Computed values

compound; system; theory; remark; result
amorphous In-Ga-Zn oxide (In:Ga:Zn = 3:1:2); "In atom (bonded to 5 O; 3.45 Å from the defect) at interstitial H (charge -1; as H on metal; nearest metals In at 1.7 Å, Ga at 2.9 Å, In at 3.0 Å, In at 3.4 Å and In at 3.4 Å)"; r²SCAN; "such values missed their lab check, which had only other elements; a learned potential made the glass; usually not the lowest form at this charge"; "¹¹⁵In nuclear quadrupole coupling constant (C_Q) -140 MHz; quadrupole asymmetry parameter η 0.40"
amorphous InGaZnO4; "In atom (bonded to 6 O; 3.98 Å from the defect) at an O vacancy holding one H (charge -1; as H on metal; the missing O was bonded to 2 Ga and 1 Zn; nearest metals Ga at 1.9 Å, Zn at 2.1 Å, Ga at 2.7 Å, Ga at 3.1 Å and Zn at 3.4 Å)"; LAK on r2SCAN geometries; "such values missed their lab check, which had only other elements; a learned potential made the glass; it may ionize in a larger cell; metals trap two of the electrons, and in HSE06 such forms are almost never as stable as charge +1"; ¹¹⁵In nuclear quadrupole coupling constant (C_Q) 152 MHz